Simulation summary

| Crystal | Case | Theory | Remark | Result |
|---|---|---|---|---|
| formation of adsorbed EtCp and SiH2 from adsorbed cyclo[C(CH2CH3)(SiH2)CHCHCHCH] on silicon-terminated IrSi(011) (axis convention b < a < c) | - | rev-vdW-DF2 | not checked against measurements | reaction energy (each species adsorbed separately) 0.09 eV |
| surface reaction CH3C(C)CH3* + O* ⟶ CH3C(C)CH2* + OH* on the Mo(110) slab | - | RPBE//rev-vdW-DF2 | not checked against measurements | reaction energy (each species adsorbed separately) 0.63 eV |
| surface reaction Ir(CH2CHCH2)* + O* ⟶ Ir(CH2CCH2)* + OH* on the Ir(211) slab | - | optB88-vdW//rev-vdW-DF2 | this method puts whole depositions too far uphill | reaction energy (each species adsorbed separately) 0.17 eV |
| *CH3C(CH2)NC(CH3)NC(CH2)CH2 → *CH3C(CH)NC(CH3)NC(CH2)CH2 + *H over Cu(111) | - | RPBE//rev-vdW-DF2 | not checked against measurements | reaction energy (each species adsorbed separately) 0.38 eV |
| *CHCHCHCHC → *CHCHCHC + *CH on the Si-terminated (111) facet of C54-TiSi2 | - | optB88-vdW//rev-vdW-DF2 | not checked against measurements; the surface itself rearranges | reaction energy (each species adsorbed separately) 0.25 eV |
| a-SiO2 (4.1 OH/nm²) | reaction [C2H3O2]* + Hf(MeCp)2Me(OMe) → Me* + [C2H3O2]Hf(MeCp)2(OMe) (Hf(MeCp)2Me(OMe) = methoxo(methyl)bis(methylcyclopentadienyl)hafnium) at a full inhibitor layer of acetic acid (bound by AcOH + OH* → C2H3O2* + H2O; 3.4 per nm²), less one molecule per cell,, slab cell with a surface area of 1.45 nm² | optB88-vdW//r²SCAN+rVV10 | not checked against measurements; one patch of a glass that a learned potential made; the slab has a lower form | reaction energy (from the separated reactants to the adsorbed products) -1.79 eV |
| the reaction SiCl2I2* → SiCl2I* + I* on Si-terminated CoSi2(111) | - | optB88-vdW//rev-vdW-DF2 | not checked against measurements | reaction energy (each species adsorbed separately) -1.25 eV |
| CHNH2* → NH2* + CH* on Si-terminated TaSi2(10-12) | - | optB88-vdW//rev-vdW-DF2 | not checked against measurements; the surface itself rearranges | reaction energy (each species adsorbed separately) -1.30 eV |